We ran r2SCAN meta-GGA on ordered Fe5Sn0.5Ge0.5 (space group No. 12) and found that its formation energy is 0.00 eV per atom.